## La2FeAlO6 (R-3, no. 148), under biaxial strain of +0.8% in the (0001) plane
PBE results
magnetic moment: 0.50 μB per atom

## Ruddlesden–Popper Li2SrNb2O7 (Cmcm, no. 63), under biaxial strain of -1.5% in the (001) plane
HSE06@PBE results
calculated band gap: 3.72 eV

## In2PN (R3m), at 1 GPa
PBE results
lattice constant a: 3.860 Å
c-axis length: 19.29 Å
D_calc: 5.497 g/cm3
⟨dNN⟩: 2.288 Å
mean distance between the nitrogen site and the 4 closest atoms: 2.277 Å

## Td-WTe2, uniaxial [010] strain of -1%
r²SCAN+D3(BJ) results
volume: 25.9 Å³/atom

## KBa2Ta3O9 (P-3m1, no. 164)
WC results
DOS within ~0.4 eV of EF: 0.187 states/eV per atom

## HfTiNbN3 (I4mm, no. 107)
PBE results
lattice constant a: 3.119 Å
c-axis length: 13.35 Å
D_calc: 9.238 g/cm3
⟨dNN⟩: 2.146 Å

## KBiCl4, 2D sheet
LDA results
calculated smallest valence-to-conduction band gap at the same k-point: 2.736 eV

## Mg6Se5Te (P3m1, no. 156)
PBE results
calculated smallest valence-to-conduction band gap at the same k-point: 1.581 eV